Computed values

r²SCAN gives K₂Ni₂CoF₉ (P3m1) a density ρ of 3.96 g/cm3 and a cohesive energy (E_coh) of 4.16 eV atom⁻¹.

r2SCAN+D4 predicts that N2S3O (Cc) has a density ρ of 1.99 g/cm3 and a ΔE vs. competing phases of 411 meV per atom.

r²SCAN predicts that Y₃Ni₄Si₄ (Immm) has a density ρ of 5.61 g/cm3, a ΔE vs. competing phases of 0 meV per atom, a cohesive energy (E_coh) of 5.37 eV atom⁻¹ and a density of states at the Fermi level of 0.61 per eV per atom.

r²SCAN gives LuRu3Si2 (P6/mmm) (no spin) a density ρ of 9.45 g/cm3, a cohesive energy (E_coh) of 6.08 eV atom⁻¹ and a density of states at the Fermi level of 0.874 per eV per atom.

r²SCAN gives ZrCoAl5 (P4/mmm) a density ρ of 4.24 g/cm3, a ΔE vs. competing phases of -8 meV per atom, a cohesive energy (E_coh) of 4.55 eV atom⁻¹ and a density of states at the Fermi level of 0.29 per eV per atom.

r²SCAN predicts that RhAsS (P213) has a density ρ of 7.12 g/cm3, a ΔE vs. competing phases of 7 meV per atom and a cohesive energy (E_coh) of 4.49 eV atom⁻¹. In the lab, RhAsS (pyrite-type derivative) shows a density of 7.22 g/cm³ (298 K, X-ray density).

r²SCAN gives BaY₂MnS₅ (I4/mcm) a density ρ of 4.33 g/cm3, a ΔE vs. competing phases of 78 meV per atom and a cohesive energy (E_coh) of 5.25 eV atom⁻¹.

r2SCAN+rVV10 gives Tl2(OH)Cl (P21/m) a density ρ of 7.41 g/cm3, a ΔE vs. competing phases of 16 meV per atom and a cohesive energy (E_coh) of 3.24 eV atom⁻¹.

r²SCAN predicts that LuCuSe₂ (P3m1) has a density ρ of 7.41 g/cm3, a ΔE vs. competing phases of 17 meV per atom and a cohesive energy (E_coh) of 4.67 eV atom⁻¹. Experiment gives LuCuSe2 (trigonal, P-3) a density of 7.35 g/cm³ (X-ray).

LAK gives KMg₄P₃ (R3̄m) a density ρ of 2.06 g/cm3 and a ΔE vs. competing phases of 25 meV per atom.

r2SCAN+D4 gives N2IO6Br (C2) a density ρ of 2.92 g/cm3 and a ΔE vs. competing phases of 46 meV per atom.

r2SCAN+rVV10 gives AgNiCl4 (P2/m) a density ρ of 3.98 g/cm3, a ΔE vs. competing phases of 36 meV per atom, a cohesive energy (E_coh) of 3.04 eV atom⁻¹ and a density of states at the Fermi level of 0.31 per eV per atom.

r²SCAN predicts that Cs₃CoS₃ (C2/m) has a density ρ of 3.78 g/cm3, a ΔE vs. competing phases of 7 meV per atom and a cohesive energy (E_coh) of 3.30 eV atom⁻¹.

r2SCAN+rVV10 gives AcAgSe₂ (I4/mcm) a density ρ of 8.24 g/cm3 and a cohesive energy (E_coh) of 4.55 eV atom⁻¹.

r²SCAN gives LiPt₂Si (I4/mmm) (non-spin-polarized) a density ρ of 13.61 g/cm3, a cohesive energy (E_coh) of 5.17 eV atom⁻¹ and a density of states at the Fermi level of 0.22 per eV per atom.

r²SCAN gives Ti₂PbN (P6₃/mmc) a density ρ of 8.66 g/cm3, a ΔE vs. competing phases of 52 meV per atom, a cohesive energy (E_coh) of 5.28 eV atom⁻¹ and a density of states at the Fermi level of 0.57 per eV per atom.

r²SCAN predicts that ScCoGa₅ (P4/mmm) has a density ρ of 6.81 g/cm3, a cohesive energy (E_coh) of 3.71 eV atom⁻¹ and a density of states at the Fermi level of 0.289 per eV per atom.

GGA-PBE predicts that CePd₃Ga₂ (P6/mmm) has a density ρ of 8.99 g/cm3, a ΔE vs. competing phases of 42 meV per atom, a cohesive energy (E_coh) of 4.18 eV atom⁻¹ and a density of states at the Fermi level of 1.93 per eV per atom.

r²SCAN gives Sr₂SiSe₄ (P2₁/m) a density ρ of 4.38 g/cm3, a ΔE vs. competing phases of -25 meV per atom and a cohesive energy (E_coh) of 4.23 eV atom⁻¹.

r²SCAN gives Na5Mn6Sb4As2 (Cm) a density ρ of 4.36 g/cm3, a ΔE vs. competing phases of 50 meV per atom, a cohesive energy (E_coh) of 2.89 eV atom⁻¹ and a density of states at the Fermi level of 0.31 per eV per atom.

r²SCAN gives zirconium dialuminide (ZrAl₂) (Fd3̄m) a density ρ of 4.57 g/cm3, a ΔE vs. competing phases of -52 meV per atom, a cohesive energy (E_coh) of 4.90 eV atom⁻¹ and a density of states at the Fermi level of 0.21 per eV per atom. In experiments on ZrAl2 (C14, MgZn2 type Laves phase, P63/mmc), the density is 4.56 g/cm³ (calculated from X-ray cell).

r²SCAN gives KGdPt₄ (F4̄3m) a density ρ of 14.20 g/cm3, a ΔE vs. competing phases of -9 meV per atom, a cohesive energy (E_coh) of 5.34 eV atom⁻¹ and a density of states at the Fermi level of 0.67 per eV per atom.

GGA-PBE gives NaSnAs (P63mc) a density ρ of 4.13 g/cm3, a ΔE vs. competing phases of 30 meV per atom and a cohesive energy (E_coh) of 2.71 eV atom⁻¹.

r²SCAN predicts that La₅Sb₂As₂Te (P6₃/mmc) (non-spin-polarized) has a density ρ of 6.12 g/cm3, a cohesive energy (E_coh) of 5.00 eV atom⁻¹ and a density of states at the Fermi level of 0.30 per eV per atom.